Simulation summary

| crystal | space group | theory | volume [Å³ per atom] |
|---|---|---|---|
| Np2Ni2Sn | P4/mbm | r²SCAN | 20.2 |